Computed values

wurtzite-type ZnO(0001) with a hydroxyl coverage of 5.6 bridging OH per nm², reaction O-H* + SiCl4 → O-SiCl3* + HCl (first ligand exchange), simulation cell of area 1.08 nm² | r2SCAN+rVV10 (remark: the polar slab has an unscreened field; the saddle covers only part of the step) | calculated gap between the highest occupied and lowest unoccupied levels of the thin slab at the transition state (surface states included) 1.60 eV
Nb at the (11-23)[1-100] symmetric tilt grain boundary in hcp Ru, substituting for Ru 1.7 Å from the boundary plane, one solute atom per 0.83 nm² | r²SCAN (remark: this method missed its lab check) | impurity segregation energy with respect to the substitutional position in bulk Ru (negative = attractive) -0.35 eV
an O vacancy with added NH near the interface of amorphous SiO2 on amorphous InGaZnO4 (model 2), 0.5 Å into the amorphous InGaZnO4 from interface 1 | HSE (remark: one site in one model; the passivant doesn't stay bonded at the defect) | total spin magnetisation in charge state +6 0.00 μB
abstraction reaction Cl + Cu(Me-amd) → HCl + Cu(CH3NC(CH2)NCH3) (gas phase), Me-amd: N,N'-dimethylacetamidinate | r2SCAN-D4//ωB97X-D3(BJ) (remark: the same calculation in ωB97M-V missed its lab check on transition metals' reaction enthalpies) | enthalpy change of the reaction at 298 K -50.0 kJ mol⁻¹
zinc-blende AlAs in #216, C substitutional on As neighboring H at an interstitial site, charge -2, C2v symmetry, local vibrational mode: the highest of 14, an asymmetric Al-H-Al stretch | RPBE at r2SCAN's lattice | harmonic wavenumber for a supercell of 64 lattice sites with single-k-point sampling 1193 cm-1
CF2 adsorbed on GaN(10-10) with one NH2 on each top Ga and one H on each top N, 1.01 intact molecules per nm² | r2SCAN+rVV10 (remark: at best metastable, as a reacted form is lower in r2SCAN+rVV10) | shortest C_ads–N_surf bond distance 1.50 Å | smallest H-acceptor separation among surface-donated N-H···F hydrogen bonds 1.89 Å | largest adsorption-induced change in C-F bond length 0.129 Å
interstitial C near the interface of SiO2 on 4H-SiC(1-100), 1.0 Å into the amorphous SiO2 from interface 2, bonded to 1 C + 3 Si at charge +2, bonded to 1 C + 2 Si at charge -2 | r²SCAN (remark: one site in one model; one charge is only metastable; includes a wider rearrangement of the stack; the defect moves or rebonds away from this site; not converged with the cell's size; its depth differs with its charge; the same calculation in HSE06 missed its lab check) | defect level (+2/0) above EV of 4H-SiC -0.15 eV | defect level (0/-2) above EV of 4H-SiC 3.33 eV
CdMg3Te4 in #215, Y substitutional on Cd, alloy with an ordered atomic arrangement | HSE (remark: a further charge may be stable; this method missed its lab check) | maximum stable charge state 1 e | lowest stable net charge 0.00 e
anatase TiO2 in I41/amd, vacancy of O next to interstitial H, charge +1, C2v symmetry, local vibrational mode: the highest of 2 | r²SCAN (remark: the H fills the vacancy) | harmonic wavenumber ν̃ 1296 cm-1 | harmonic wavenumber for a supercell of 72 lattice sites with single-k-point sampling 1294 cm-1 | harmonic LVM frequency ω after D-for-H substitution at the defect 953 cm-1
the aqueous cleavage of the Si-N bond of SiF3-NHSiH3 (a cluster model of silicon nitride) by acid hydrolysis with H3O⁺, 6 further explicit waters, etchant at 1 mol/L, associative path | ωB97M-V/C-PCM//B3LYP-D4 (remark: this method missed its lab check) | free energy of adduct intermediate IM3 with respect to the isolated reactants at 25 °C 2.0 kJ mol⁻¹ | Gibbs free energy change from the separated reactants to the product complex at 25 °C -37.9 kJ mol⁻¹
H elimination from adsorbed CH4 to adsorbed CH3 on Si-terminated CoSi2(111) already carrying 5.4 CH3/nm², A = 1.12 nm² | optB88-vdW//rev-vdW-DF2 (remark: the same calculation in rev-vdW-DF2 missed its lab check on clean surfaces' barriers; the surface itself rearranges; the layer rearranges into a lower form than its reference) | ETS − E(separately adsorbed products) 2.03 eV
monolayer of MoS2, then modified (S replaced by 2 O: 2.9 per nm²), recoil ejection of MoO from the surface, kick along the outward normal to the group MoO as a whole, which has 1 Mo-S and 3 Mo-O bonds to the surface and whose Mo lies 1.53 Å below the highest atom, 1.40 nm² cell at 0 K, one trajectory after a recoil of 9.188 eV, the departing fragment being the kicked atoms with any ligands that hung on them, less any that have broken away | r2SCAN molecular dynamics | sum of the atomic-sphere magnetic moments of the departing fragment at 14.53 fs 1.05 μB | sum of the atomic-sphere magnetic moments of the departing fragment at 29.45 fs 1.74 μB | sum of the atomic-sphere magnetic moments of the departing fragment at 46.9 fs 1.89 μB | sum of the atomic-sphere magnetic moments of the departing fragment at 67.9 fs 2.20 μB | sum of the atomic-sphere magnetic moments of the departing fragment at 91.9 fs 2.42 μB | sum of the atomic-sphere magnetic moments of the departing fragment at 118.9 fs 2.43 μB